At the r2SCAN level, Ag2InGa2 [P63/mmc, hexagonal] shows an Ag–Ga nearest-neighbor distance of 2.64 Å and an Ag–In nearest-neighbor distance of 2.82 Å.